First-principles data

zinc-blende GaSb in F-43m, Mg_Ga, charge -1, no free-carrier scattering, 1e20 defects/cm³; r2SCAN + T-matrix and Boltzmann transport (remark: this method missed its lab check on dopants that give free carriers; the defect's scattering is probably a little low); mean phonon-defect scattering rate τ⁻¹ at 0.5 THz from the force-constant perturbation VK alone: 0.069 ns⁻¹; mean phonon-defect scattering rate τ⁻¹ at 1 THz from the force-constant perturbation VK alone: 2.1 ns⁻¹; mean phonon-defect scattering rate τ⁻¹ at 1.5 THz from the force-constant perturbation VK alone: 54 ns⁻¹; mean phonon-defect scattering rate τ⁻¹ at 2 THz from the force-constant perturbation VK alone: 32 ns⁻¹; mean phonon-defect scattering rate τ⁻¹ at 3 THz from the force-constant perturbation VK alone: 2.0 ns⁻¹
titanium-doped HfO2 in the polar Pca2_1 phase, Ti on 12.5% of cation sites, (111) film at +2% biaxial strain, one quasi-random Hf28Ti4O64 cell; PBEsol (remark: not checked against measurements); direction-averaged clamped-strain static permittivity: 35.7; out-of-plane static relative permittivity of the film, strain-clamped: 33.8; tr(ε∞)/3: 5.38; static k value along the long a-axis at fixed strain: 26.1; constant-strain static dielectric constant, b-axis component: 37.9; low-frequency dielectric constant along [001], the polar axis, at constant strain: 43.0
a-InGaZnO (In:Ga:Zn = 2:1:1) with one O atom replaced by N, at an O site originally bonded to Ga at 1.83 Å, Ga at 1.84 Å, Zn at 2.03 Å; HSE06 (remark: a learned potential made the glass; not checked against measurements, and a related check on crystals missed; a single hole may be bound too weakly; one site in one model); U_eff: -0.23 eV
MoI2* on tetragonal MoSi2(110) (Mo/Si termination); RPBE//rev-vdW-DF2 (remark: the same calculation in rev-vdW-DF2 missed its lab check); E_form (ref. Mo(s), HI(g), H2(g)): -1.98 eV
beta-Si3N4, Fe_i, charge -2, spin 1, about Cs symmetry, nucleus: N with 3 Si at 1.70 to 1.89 Å and 1 Fe at 2.37 Å, 2.37 Å from the atom with the most spin, mean of 2 alike; HSE06; atomic p spin population ρp (PAW sphere): 0.009 electrons
gas-phase reaction AsMe2 → AsMe + Me; r2SCAN-D4//PBE0-D3(BJ); bond dissociation enthalpy at 298 K: 236.2 kJ mol⁻¹
interstitial Li in a-SiN:H with 20 at.% H, charge +1, mean over cells' lowest sites; r²SCAN (remark: this method missed its lab check; the glass is a bond-switching model); nearest-neighbor distance of Li: 1.97 Å
a-InGaZnO (In:Ga:Zn = 2:2:1), O atom (bonded to 1 In, 1 Ga and 2 Zn at 1.89 to 2.33 Å), defect-free, quenched sample 2; r²SCAN (remark: such values missed their lab check; a learned potential made the glass); C_Q (e²qQ/h) of ¹⁷O: 1.83 MHz; EFG asymmetry parameter η: 0.17
gaseous VCl3(OtBu); ωB97M-V//PBE0-D3(BJ); multiplicity of the most stable spin state: 2
an isolated pair of neutral Mo atoms, lowest electronic state found, classical scattering by the repulsive part of the potential, by centre-of-mass energy; scalar-relativistic r2SCAN (remark: not checked against measurements); σm at 100 eV: 4.35 Å²; σm at 300 eV: 2.96 Å²; σm at 1000 eV: 1.74 Å²; σm at 3000 eV: 0.917 Å²
rearranged form of α-cristobalite SiO2(101) with NH2, after replacing 4.9 NH2 per nm² by Cl, reaction NH2(surface) + 1/2 Cl2(g) → Cl(surface) + 1/2 N2(g) + H2(g), 1.63 nm² cell; rev-vdW-DF2//r2SCAN+rVV10 (remark: not checked against measurements; the surface is metastable, as it has a lower form); coverage-averaged reaction energy, 0 → this coverage: -0.27 eV
bare Al(111), Cl atom (in Cl2MoO; bonded to Mo) of the adsorbed product of the step MoO2Cl2 → MoOCl2* + O*, coverage 0.91 per nm²; RPBE ΔSCF on r2SCAN+rVV10 geometries (remark: its lab check passed, but had no case like this; the product may have lower forms); Cl 2p3/2 core-level binding energy relative to EF (calibrated against one experimental peak): 198.12 eV
ZrSiO4 in I41/amd, V_Si, charge -1, spin 1/2, about C1 symmetry, nucleus: O with 2 Zr at 1.95 to 1.96 Å, 2.52 Å from the atom with the most spin; PBEsol on HSE06 geometries (remark: the state is in doubt); ¹⁷O isotropic hyperfine coupling constant: -16.6 MHz; ¹⁷O axial hyperfine parameter b with A∥ = a + 2b: -6.57 MHz; ¹⁷O quadrupolar coupling constant CQ: 0.35 MHz; Voronoi spin population of the atom: 0.041 electrons
HfPtAl in P-62m, r2SCAN structure; PBEsol; areal ballistic conductance for transport normal to the (0001) plane: 0.673 ×10¹⁵ S/m²; areal ballistic conductance for transport normal to the (10-10) plane: 0.334 ×10¹⁵ S/m²; areal ballistic conductance for transport normal to the (11-20) plane: 0.331 ×10¹⁵ S/m²; areal ballistic conductance for transport normal to the (10-11) plane: 0.607 ×10¹⁵ S/m²
dissociative electron attachment to gas-phase AlCl2(OSiH3) forming SiH3O⁻ and AlCl2; CCSD(T)//ωB97X-D3(BJ) (remark: not checked against measurements); thermodynamic threshold energy at 0 K: 2.55 eV
gaseous SbOBr2⁺, singlet, rearranged, cation of: dibromooxoantimony; ωB97X-D3(BJ); mode 1 harmonic frequency (6 modes sorted low to high): 67 cm^-1; mode 2 harmonic frequency (6 modes sorted low to high): 169 cm^-1; mode 3 harmonic frequency (6 modes sorted low to high): 185 cm^-1; mode 4 harmonic frequency (6 modes sorted low to high): 318 cm^-1; mode 5 harmonic frequency (6 modes sorted low to high): 588 cm^-1; mode 6 harmonic frequency (6 modes sorted low to high): 665 cm^-1
graphite (0001) substrate, one impact of a neutral 42 eV Ar atom, incident along the normal, aimed at a point 0.1 Å from the middle of the widest gap between the top atoms, on a line that passes 1.32 Å from C at the top and 1.36 Å from C at the top, slab at 0 K, depths below the host's highest atom, negative above it; r2SCAN molecular dynamics (remark: one trajectory, not a mean); nearest-neighbor distance of the projectile at t = 57.5 fs: 2.67 Å; nearest-neighbor distance of the projectile at t = 73.4 fs: 2.68 Å; nearest-neighbor distance of the projectile at t = 88.4 fs: 3.00 Å; nearest-neighbor distance of the projectile at t = 101.1 fs: 3.56 Å
single Ru adatom on Cu(100) with 0.25 ML Si substituted into the top layer; RPBE (remark: the same calculation in r2SCAN+rVV10 missed its lab check on metal adatoms; the adatom is metastable, as it's lower once it enters or rearranges the surface; functionals disagree on its spin; the added element's arrangement is assumed); atomic adsorption energy with respect to the isolated atom (negative means binding): -4.029 eV
amorphous HfO2 with 6.7 OH per nm², reaction O-H* + Hf(OtBu)4 → O-Hf(OtBu)3* + tBuOH (Hf(OtBu)4 = tetrakis(tert-butoxo)hafnium) at a full inhibitor layer of butylphosphonic acid (bound by BuPO3H2 + OH* → PC4H10O3* + H2O; 3.3 per nm²), less one molecule per cell,, 1.19 nm² cell; optB88-vdW//r2SCAN+rVV10 (remark: not checked against measurements; a surface atom is drawn up, over an unknown barrier; one patch of a glass that a learned potential made); E(adsorbed products) − E(separated reactants): -1.22 eV
clean CoSi2(111) with the surface stacking sequence Si/Co/Si, surface Si atom (bonded to 3 Co and 3 Si, and to C of the adsorbate; level with the adsorbate-free surface's top heavy atom; one of 2 alike) beside reacted AlMe3 (split into CH3Al (on Co and Si) and 2 × CH3 (on Si)), coverage 0.91 per nm²; PBEsol ΔSCF on r2SCAN+rVV10 geometries (remark: its lab check passed, but had no case like this; other products may be lower); Si 2p3/2 core-level binding energy relative to EF (calibrated against one experimental peak): 99.31 eV; Si 2p3/2 binding energy shift relative to the substrate peak: -0.27 eV
the aqueous cleavage of the Si-Si bond of SiH2(OH)-SiH2CH3 (a cluster model of carbon-doped silicon) by OH⁻, 3 further explicit waters, etchant at 1 mol/L, associative path; DLPNO-CCSD(T)/CBS//B3LYP-D4 plus ωB97M-V/SMD solvation (remark: this method missed its lab check); G(reactant complex) − G(separated reactants) at 25 °C: -11.7 kJ mol⁻¹; ΔG_TS1 relative to the sum of the isolated reactants (Si–O bond making, T = 25 °C): 49.0 kJ mol⁻¹; free energy of the adduct intermediate relative to the isolated reactants at 25 °C: 20.9 kJ mol⁻¹; G(TS2) − G(separated reactants) for Si–Si cleavage with H transfer at 25 °C: 51.2 kJ mol⁻¹; ΔG of the product complex vs. separated reactants (25 °C): -112.7 kJ mol⁻¹
4H-SiC in P63mc, Au_Si, in its lowest form at each charge; HSE06 (remark: not checked against measurements); (1+/0) CTL above the VBM: 0.56 eV; pressure coefficient of the energy separation from the VBM up to the (+1/0) level: 5 meV/GPa; ∂(E_CBM − ε(+1/0))/∂P: -2 meV/GPa
metathesis reaction NbCl5 + AlH(CH3)2 → NbHCl4 + Al(CH3)2Cl in the gas phase; r2SCAN-D4//ωB97X-D3(BJ) (remark: not checked against measurements); enthalpy change at 298 K from the separated reactants to the singlet activated complex of step 2 of 2: -108.5 kJ mol⁻¹
BN(C(CH3)(NCH3))(CH3) adsorbed on Ru(0001); optB88-vdW//rev-vdW-DF2 (remark: the same calculation in rev-vdW-DF2 missed its lab check); formation energy relative to BH3(g), NH3(g), CH4(g) and H2(g): 0.77 eV